Calculated properties

tetragonal Nb-W-Pd compound Nb6WPd(100) [I4/mmm], t_film = 9.2 Å by HSE12 (remark: doubtful: it includes the strain energy of another functional's geometry) => surface energy 2.55 J/m²
B1 plutonium monotelluride by PBEsol+SOC => magnetization M 2.64 Bohr magnetons per atom